[PBE] Al₃P₂As in I-4m2: c13 = 56.93 GPa, c33 = 117.3 GPa, c44 = 57.14 GPa
[LDA] Ti₃Mo₃C₂P₄ in P-3m1: DOS within ~0.4 eV of EF = 0.438 states/eV per atom
[PBE] Y₂ScAlO₆ in Fm-3m: volume = 11.5 Å³/atom
[rev-vdW-DF2] ordered WSe₀.₂₅Te₁.₇₅ in P3m1, +1% biaxial strain in the (0001) plane: cell parameter a = 3.541 Å, unit-cell edge length c = 27.84 Å, density ρ = 9.381 g/cm³, mean NN distance = 2.713 Å, shortest Te–X distance (X in the first shell) = 2.737 Å, longest Te–neighbour distance in the first coordination sphere = 2.745 Å